When a neutral Sr vacancy (VSr) (site 2 of 2) in Sr₃Ta₂TiO₉ in P-3m1 (30-atom cell) is calculated with vdW-DF-cx, the density of states within about 0.4 eV of the Fermi level is 0.204 states/eV per atom. We ran GFN1-xTB (tight binding) on Si on the In site (SiIn) in InB₄P₅ in Imm2 (1 in 5) and found that its density of states within about 0.4 eV of the Fermi level is 0.144 states/eV per atom. We ran PBEsol+DMFT on Mn₁₃Si₃ in Pm-3m and found that its largest lasting moment of a d shell in the paramagnet is 2.299 μB and its largest instantaneous moment of a d shell is 2.751 μB. When the (110) Be₂SeTe surface in I-42d (5.7 Å film) is calculated with GGA-PBEsol, the surface energy is 0.58 J/m2. When a neutral H interstitial in Sr2FePbO6 in P21/c (40-atom cell, from the pure elements) is calculated with r²SCAN (remark: not the ground state), the defect formation energy is -0.71 eV. We ran GGA-PBEsol on Pb on the In site (PbIn) (site 1 of 2) in In₄GaAlAs₆ in C222 (1 in 8) (remark: doubtful: it relaxed to a cell whose proportions differ from the given one's by over 8%) and found that its substitution energy is 1.13 eV. We ran LDA on the (100) BiSO surface in I4/mmm (3.9 Å film) and found that its ionization energy is 5.46 eV. When In on the Si site (InSi) (5-fold site) in La₂Pt₄CuSi₃ in C222 (1 in 9) is calculated with GGA-PBEsol, the substitution energy is 0.95 eV. When a neutral Te vacancy (VTe) (site 1 of 3) in Cd₆STe₅ in C222 (24-atom cell) is calculated with SCAN, the calculated widest gap near the Fermi level is 1.266 eV and the calculated gap between filled and empty levels is 1.266 eV. We ran MACE-MPA-0 (machine-learned potential) on Al on the Ge site (AlGe) (site 4 of 4) in ZrMn₆GaGe₅ in P-6m2 (1 in 15) and found that its substitution energy is -0.08 eV. We ran PET-OMAD-S+D3(BJ) (machine-learned potential) on InAl₃Ga₂Te₃Se₃ in Cm and found that its volume is 26.2 Å³/atom. When Ti on the Zr site (TiZr) (8-fold site) in Zr₅Pb₃ in P6₃/mcm (1 in 20) is calculated with HSE06, the substitution energy is 0.32 eV.